DFT results

Crystal, Space group, Functional, Result, observed
layered lithium cobalt oxide, -, r2SCAN+rVV10, net spin moment 0.00 Bohr magnetons per atom, -
NiCuZn, I4mm, r2SCAN meta-GGA, cell volume per atom 11.6 Å³ per atom, -
Ti3TaIn2C2, P3m1, r2SCAN meta-GGA, net spin moment 0.00 Bohr magnetons per atom, -
KLiBi2O4, C2, rev-vdW-DF2, theoretical density 6.25 g/cm^3; signed distance to the hull of all other phases (positive above) 76 meV/atom, -
YPd2Ga, Pnma, r2SCAN meta-GGA, v_F (rms) 3.87 10⁵ m/s, -
zinc-blende gallium arsenide, F-43m, r2SCAN+rVV10, theoretical density 5.34 g/cm^3; signed distance to the hull of all other phases (positive above) -441 meV/atom; crystal binding energy relative to isolated atoms 3.49 eV per atom, "density 5.3 g/cm³ (zincblende, 300 K), cohesive energy 3.34 eV per atom (zincblende)"
LaNiSnH2, P63/mmc, r2SCAN meta-GGA, calculated band gap 0.00 eV, -
tin monophosphide, P-3, r2SCAN meta-GGA, formation energy per atom -0.05 eV per atom, -
příbramite (copper antimony diselenide), Pnma, HSE06 hybrid DFT, calculated E_g^dir 1.29 eV, -
Pd2TeSe, P-6m2, DFT (PBEsol), formation energy per atom -0.33 eV per atom, -
CaMgTi2O6, R3, DD-r2SCANH, DD-r2SCANH minimum direct gap minus fundamental gap 0.03 eV, -
NiBi6Br, C2/m, "r2SCAN+rVV10, from the Fermi surface", mean plasma energy ħω_p 2.38 eV, -
rubidium hexafluoroarsenate, R-3, "the Bethe-Salpeter equation (on r2SCAN's bands, from G0W0's gap)", calculated lowest dipole-allowed excitonic transition energy (using the G_0W_0 gap) 8.72 eV, -
CaAg10P2, I4/mmm, r2SCAN meta-GGA, "electron-phonon resistivity at room temperature along the direction of highest conductivity 9.52 μΩ cm; electrical resistivity anisotropy ratio (max/min) 1.84; phonon contribution to the resistivity at 77 K (Ziman formula, r2SCAN meta-GGA) 2.06 μΩ cm; temperature coefficient of the phonon-limited resistivity at room temperature in r2SCAN 0.354 % per K; electron transport lifetime τ_tr at room temperature (Drude model, r2SCAN) 15.2 fs; plasma energy ħω_p (r2SCAN) 5.35 eV", -
Cd2SnSe4, P-42m, r2SCAN+rVV10, formation energy per atom -0.58 eV per atom, -
AcIrB, Cmce, r2SCAN meta-GGA, net transport spin polarization along the majority-spin direction 0.0 %; smallest principal value of the plasma frequency tensor 1.89 eV; maximum plasma frequency over all directions 2.34 eV; ρλ 38.4 10⁻¹⁶ Ω m²; resistivity times electron mean free path along the axis where the product is smallest 30.5 10⁻¹⁶ Ω m²; resistivity scaling figure of merit ρ_0 × λ (worst axis) 46.6 10⁻¹⁶ Ω m², -